| Compound | Space group | Case | Theory | Remark | Formation energy [eV] |
|---|---|---|---|---|---|
| SnGe2SSe2 | P3m1 | neutral Se-on-S antisite, 24-atom cell, from the pure elements | LAK | doubtful: it includes the strain energy of another functional's geometry | 0.4 |
| ordered In0.5Ga0.5S | - | neutral gallium monovacancy (VGa) in a sheet, 36-atom cell, chemical potentials of the pure elements | MACE-MPA-0 (machine-learned potential) | - | 2.1 |
| ScAlPAs | Pmn21, no. 31 | neutral aluminum interstitial (Al_{i}), 32-atom cell, chemical potentials of the pure elements | DFT-LDA | doubtful: it includes the strain energy of another functional's geometry | -0.1 |
| InGaPAs | R3m | neutral Ga vacancy, 28-atom cell, from the pure elements | PBE+D3(BJ) | - | 2.3 |
| galena (PbS) | - | neutral sulfur interstitial (S_{i}), in the lead-rich limit, using a cell of 32 atoms | DFT (PBEsol) | doubtful: it includes the strain energy of another functional's geometry | 2.3 |
| rock-salt CdS | Fm-3m | neutral S vacancy, 32-atom cell, S-rich | DFT (PBE) | doubtful: it includes the strain energy of another functional's geometry | 2.3 |
| cubic Laves phase YRh2 | - | neutral rhodium monovacancy (VRh), in the rhodium-rich limit, using a cell of 24 atoms | DFT (PBE) | doubtful: it includes the strain energy of another functional's geometry | 2.1 |
| Ge3Si11 | Cm, no. 8 | neutral germanium monovacancy (VGe) (site 1 of 3), in the germanium-rich limit, using a cell of 56 atoms | DFT (PBEsol) | - | 3.3 |
| MnFe2Al | R-3m, no. 166 | neutral iron monovacancy (VFe), 32-atom cell, chemical potentials of the pure elements | SevenNet-0 (machine-learned potential) | - | 0.7 |
| NbW3Se8 | Pmm2 | neutral Se vacancy (site 1 of 4), 24-atom cell, from the pure elements | PET-MAD-S 1.6 (machine-learned potential) | doubtful: it includes the strain energy of another functional's geometry | 3.5 |
| CaFCl | P63/mmc, no. 194 | neutral fluorine monovacancy (VF), 24-atom cell, chemical potentials of the pure elements | PBE+D3 | doubtful: a missing or small moment may come from starting with too little spin, or none | 7.0 |
| ordered WGe0.75Si1.25 | Pm, no. 6 | neutral tungsten monovacancy (VW) (site 4 of 4), 24-atom cell, chemical potentials of the pure elements | DFT (PBEsol) | - | 2.3 |
| fcc Co | - | neutral interstitial carbon (C_{i}), 27-atom cell, chemical potentials of the pure elements | DFT (PBEsol) | - | 0.5 |
| hcp Ru | P63/mmc, no. 194 | neutral vacancy (VRu), 36-atom cell, chemical potentials of the pure elements | GFN1-xTB (tight binding) | - | 0.8 |
| ordered InSe0.5S0.5 | P-3m1, no. 164 | neutral selenium monovacancy (VSe), 32-atom cell, chemical potentials of the pure elements | PBE+D3 | doubtful: it includes the strain energy of another functional's geometry | 2.1 |
| CuAl7 | P2/m, no. 10 | neutral copper-on-aluminum antisite (CuAl) (site 5 of 5), in the copper-rich limit, using a cell of 32 atoms | SevenNet-l3i5 (machine-learned potential) | - | -0.4 |
| WGeSi | Fmm2 | neutral Ge-on-Si antisite (next to 3 Ge, 2 Si and 5 W), 27-atom cell, from the pure elements | AM05 | doubtful: it includes the strain energy of another functional's geometry | 0.6 |
| Ba2LaCu2TaO8 | P4/mmm, no. 123 | neutral interstitial hydrogen (H_{i}), 28-atom cell, chemical potentials of the pure elements | r2SCAN meta-GGA | doubtful: it includes the strain energy of another functional's geometry | 3.5 |
| ordered Sn0.25Ge0.75Se0.25Te0.75 | P1, no. 1 | neutral germanium monovacancy (VGe) (site 3 of 3), -1% biaxial strain in the (001) plane of the ordered structure, 32-atom supercell, referenced to the pure elements | SCAN | doubtful: it includes the strain energy of another functional's geometry | 0.1 |
| Sc2Y3AlN6 | P2/m, no. 10 | neutral yttrium monovacancy (VY) (site 1 of 2), 24-atom cell, chemical potentials of the pure elements | DFT-LDA | doubtful: it includes the strain energy of another functional's geometry | 9.3 |
| NbSiC2 | P63mc, no. 186 | neutral interstitial oxygen (O_{i}), 32-atom cell, chemical potentials of the pure elements | r2SCAN meta-GGA | - | -1.8 |
| Ga3AlAs4 | Cm | neutral Ga vacancy (site 1 of 3), 32-atom cell, from the pure elements | SevenNet-l3i5 (machine-learned potential) | - | 2.2 |
| CuAu-ordered Ga0.5Al0.5N | - | neutral nitrogen monovacancy (VN), 32-atom cell, chemical potentials of the pure elements | PET-OMat-S+D3(BJ) (machine-learned potential) | - | 3.7 |
| GeSi2N4 | P21/m, no. 11 | neutral interstitial hydrogen (H_{i}), 28-atom cell, chemical potentials of the pure elements | DFT-LDA | - | 2.6 |